Compound; System; Method; Remark; Binding energy to a neighbouring Ti vacancy (positive if they attract) [eV]; Barrier to hop into a neighbouring Ti vacancy [eV]; Activation energy of the vacancy hop relative to Ti's own (barrier difference less binding) [eV]
Re on Ti's site in amorphous Ti42C17N41; mean over sites; PBEsol on r2SCAN geometries; "not checked against measurements; a learned potential made the glass; sites were chosen for an easy hop of the host's atom"; 0.17; 2.12; 0.57